Formula & Space group & System & Method & Remark & Result \\
\hline
an adlayer of Cp on Al-terminated θ-CuAl2(001) & - & 1.46 nm² cell & rev-vdW-DF2 & - & eΦ at an adsorbate coverage of 2.7 per nm² 4.23 eV; average QTAIM (Bader) charge per adsorbate at 2.7 nm⁻² -1.82 e; eΦ at an adsorbate coverage of 3.4 per nm² 4.20 eV; average QTAIM (Bader) charge per adsorbate at 3.4 nm⁻² -1.16 e; eΦ at an adsorbate coverage of 4.1 per nm² 4.09 eV; average QTAIM (Bader) charge per adsorbate at 4.1 nm⁻² -1.30 e \\
an isolated pair of neutral Mn and Cs atoms & - & lowest electronic state found, classical scattering by the repulsive part of the potential, by centre-of-mass energy & scalar-relativistic ωB97M-V & not checked against measurements & diffusion cross section at 100 eV 4.54 Å²; diffusion cross section at 300 eV 2.81 Å²; diffusion cross section at 1000 eV 1.51 Å²; diffusion cross section at 3000 eV 0.792 Å² \\
GaAs & - & nitrogen–vacancy pair moving on the arsenic sublattice, path: the lowest for long-range travel, charge +1 & r2SCAN & a rival form or path lies close; this method missed its lab check & lowest eigenvalue of the saddle-point elastic dipole tensor relative to the orientation-averaged ground state (positive for lattice expansion) -3.4 eV; intermediate principal component of the activation elastic dipole, saddle point minus orientation-averaged ground state (positive if it expands the crystal) 3.1 eV; largest principal value of the saddle-point elastic dipole tensor relative to the orientationally averaged ground-state dipole tensor (positive for lattice expansion) 12.9 eV \\
Si2N2O & Cmc21 & vacancy of O next to interstitial H, charge -2, C1 symmetry, atom: the defect's H, with 1 Si as neighbours & r2SCAN & - & highest single-atom vibrational wavenumber with all other atoms frozen 1801 1/cm; Einstein wavenumber along the intermediate principal axis (all other atoms fixed) 990 1/cm; Einstein wavenumber along the softest principal axis (all other atoms fixed) 781 1/cm \\
monoclinic HfO2 & P21/c & Co on Hf's site, charge 0, spin 5/2, about C1 symmetry, nucleus: O with 1 Co at 2.06 Å and 3 Hf at 2.12 to 2.22 Å, 2.06 Å from the atom with the most spin & HSE06 & a lower, rearranged state exists & isotropic ¹⁷O hyperfine constant A$_{iso}$ -10.8 MHz; anisotropic ¹⁷O hyperfine coupling constant b (A∥ = a + 2b) -2.97 MHz; e²qQ/h for ¹⁷O -1.84 MHz; quadrupolar asymmetry parameter η$_Q$ 0.48; Voronoi spin population of the atom 0.085 electrons; site-projected net spin of s character (PAW sphere) 0.007 electrons \\
L21 Cu$_2$TiIn & - & r2SCAN structure & r2SCAN + SOC + Boltzmann transport with a constant mean free path & the same calculation in r2SCAN missed its lab check & 295 K Hall concentration (unsigned, from the mean Hall coefficient) 2.78 ×10²² cm⁻³; μ$_{Hall}$/ℓ (T = 295 K, MFP ℓ in nm) 1.82 cm²/(V s) \\
V_O near the interfaces of a HfO$_2$/SiO$_2$ bilayer on Si(001) & - & 0.8 Å into the amorphous SiO2 from interface 3, the second interface of SiO2 with HfO2, total charge +1, reaction: H in the O vacancy → the vacancy + H on a nearby anion & r2SCAN & one path at one site in one model; not checked against measurements & forward activation energy 1.97 eV \\
clean (100)-oriented TiN surface & - & MoF6 adsorbed on a full inhibitor layer of bis(dimethylamino)dimethylsilane (bound by SiMe2(NMe2)2 → SiC4H12N* + C2H6N*; 1.1 per nm²), 1.78 nm² cell & optB88-vdW//r2SCAN+rVV10 & not checked against measurements; its electronic state is in doubt & adsorption energy for molecular (undissociated) adsorption, negative if favourable -4.56 eV \\
amorphous BN with sp² bonding & - & one Xe atom, at one cell's lowest site, centred 2.82 Å from the nearest atom of the undisturbed glass, closest contact Xe to N 3.09 Å & r2SCAN on r2SCAN+rVV10 geometries & not checked against measurements; the glass is a bond-switching model & dissolution energy (referenced to the free gas, negative if favorable) 0.84 eV \\
AlN & P6$_3$mc & ordered alloy formed by replacing 1 out of every 8 Al atoms with Mn, wurtzite structure, neutral Al7MnN8 cell of symmetry P3m1, in shear on (10-10) along [-12-10], other stresses relaxed & r2SCAN & - & normal strain ε$_n$ across the shear plane at γ = 21% 2.7 %; normal strain ε$_n$ across the shear plane at γ = 21.9% 2.8 %; normal strain ε$_n$ across the shear plane at γ = 22.8% 2.9 %; normal strain ε$_n$ across the shear plane at γ = 24.5% 2.9 % \\
gaseous ZnMe(SiCl3) & - & name: methyl(trichlorosilyl)zinc & binary-encounter-Bethe (BEB) theory on Hartree-Fock orbitals with an ωB97M-V threshold & not checked against measurements & Maxwell-averaged electron ionisation rate coefficient ⟨σv⟩ at T$_e$ = 2 eV 3.5e-16 m³/s; Maxwell-averaged electron ionisation rate coefficient ⟨σv⟩ at T$_e$ = 3 eV 3.1e-15 m³/s; Maxwell-averaged electron ionisation rate coefficient ⟨σv⟩ at T$_e$ = 5 eV 2.2e-14 m³/s; Maxwell-averaged electron ionisation rate coefficient ⟨σv⟩ at T$_e$ = 10 eV 1.2e-13 m³/s \\
gaseous Rh(acac)2⁺ & - & singlet, cation of: bis(acetylacetonato)rhodium & PBE0-D3(BJ)//ωB97X-D3(BJ) & a ground state's spin is unsure & relative electronic energy of the triplet (singlet = 0) -0.12 eV \\